Computed values

MgHgS2 in R3m, +1.5% biaxial strain in the (0001) plane
functional: r²SCAN
strain normal to the (0001) plane: -1.313 %

LaIr₃ in R3̄m, biaxially strained by +1.6% in the (0001) plane
functional: PBEsol
strain normal to the (0001) plane: -1.163 %

W2MoO9 in P-3m1, +1% biaxial strain in the (0001) plane
functional: PBE
strain normal to the (0001) plane: -1.142 %

ZrTe₂ in P3̄m1, biaxially strained by +0.75% in the (0001) plane
functional: PBE+D3(BJ)
strain normal to the (0001) plane: -0.343 %

Hf₂Zr₂WC₅ in R3̄m, biaxially strained by -0.5% in the (0001) plane
functional: PBEsol
strain normal to the (0001) plane: 0.332 %

TaNb₂C₃ in P6̄m2, biaxially strained by +2.4% in the (0001) plane
functional: PBEsol
strain normal to the (0001) plane: -0.670 %

TiTa₈AlC₆ in P6̄m2, biaxially strained by +2.4% in the (0001) plane
functional: PBEsol
strain normal to the (0001) plane: -1.614 %

ScMnNi4In2 in R-3m, +1.5% biaxial strain in the (0001) plane
functional: PBE
strain normal to the (0001) plane: -0.887 %

MgCd₃Zn₃Se₇ in R3m, biaxially strained by +1.5% in the (0001) plane
functional: PBEsol
strain normal to the (0001) plane: -1.155 %

MgAl₂SiO₆ in P3̄m1, biaxially strained by -3% in the (0001) plane
functional: PBE+D3(BJ)
strain normal to the (0001) plane: 1.906 %

GaB5N5P in P3m1, +1.2% biaxial strain in the (0001) plane
functional: PBE
strain normal to the (0001) plane: -0.263 %

InGaZnO4 in R3m, +1.6% biaxial strain in the (0001) plane
functional: PBE
strain normal to the (0001) plane: -1.522 %

CrTaS4 in P-6m2, +3% biaxial strain in the (0001) plane
functional: rev-vdW-DF2
strain normal to the (0001) plane: -1.025 %

Co₃Ag₂Cu in P3m1, biaxially strained by -1.6% in the (0001) plane
functional: PBE
strain normal to the (0001) plane: 1.223 %

ilmenite-type MnSnO₃, biaxially strained by +3% in the (0001) plane
functional: PBE
strain normal to the (0001) plane: -2.942 %

ZrMn₆Al₃As₃ in P6̄m2, biaxially strained by +3% in the (0001) plane
functional: PBEsol
strain normal to the (0001) plane: -1.038 %

InGa3B4O12 in R32, -1.6% biaxial strain in the (0001) plane
functional: PBE
strain normal to the (0001) plane: 1.297 %

PtCuSn₂ in P3̄m1, biaxially strained by +2% in the (0001) plane
functional: LDA
strain normal to the (0001) plane: -1.585 %

Mo3WS5Se3 in P3m1, -1.6% biaxial strain in the (0001) plane
functional: PBE+D3(BJ)
strain normal to the (0001) plane: 0.576 %

BiRuO₃ in R3c, biaxially strained by +1.6% in the (0001) plane
functional: PBE
strain normal to the (0001) plane: -1.956 %

CaCdZnSb₂ in P3m1, biaxially strained by +1% in the (0001) plane
functional: PBEsol
strain normal to the (0001) plane: -0.827 %

Sn₃Se₂Te in P3̄m1, biaxially strained by -0.75% in the (0001) plane
functional: PBEsol
strain normal to the (0001) plane: 0.835 %

rhombohedral BaTiO3 in R3m, -2% biaxial strain in the (0001) plane
functional: PBE
strain normal to the (0001) plane: 0.569 %

InGaPAs in R3m, +0.5% biaxial strain in the (0001) plane
functional: PBE
strain normal to the (0001) plane: -0.242 %